{"formula": "α-cristobalite SiO2(101) with 4.9 × 10¹⁴ NH2 cm⁻²", "case": "etch step (*O)SiF3 + HF(g) → *OH + SiF4(g) (HF breaking the last Si-O back bond; once the site has reacted with 2 HF), cell area 1.63 nm²", "xc": "HSE06-D3(BJ)//r2SCAN+rVV10 with a ωB97M-V cluster correction", "remark": "r2SCAN+rVV10 missed its lab check on barriers; the surface is metastable, as it has a lower form", "energy barrier from the adsorbed reactants to the transition state [eV]": 1.30, "ΔETS vs. isolated reactants [eV]": 0.56, "reverse activation barrier with respect to the adsorbed final state [eV]": 0.82}